Computed values

DFT (PBEsol) predicts that a substitutional vanadium impurity at the W site in WMoO₆ in P4mm (1 in 4) has an a-axis length of 5.267 Å, a cell parameter along the c axis of 3.996 Å, an average bond length at the dopant site (5 nearest neighbors) of 1.819 Å and a per-atom volume change ΔV/V0 of -0.581 %.

DFT (PBEsol) gives In_Si (site 2 of 2) in PdNiSi₂ in Pmn2₁ (1 in 16) a density of states within about 0.4 eV of the Fermi energy of 0.295 states/eV per atom.

DFT (PBEsol) predicts that a (101̄1)-oriented surface of GeP₃ in R3̄m (10.3 Å film) has a γ_surf of 0.57 J/m².

DFT (PBE) predicts that a (112̄0)-oriented surface of TiS in P6̄m2 (6.4 Å film) (remark: doubtful: it includes the strain energy of another functional's geometry) has a γ_surf of 1.65 J/m².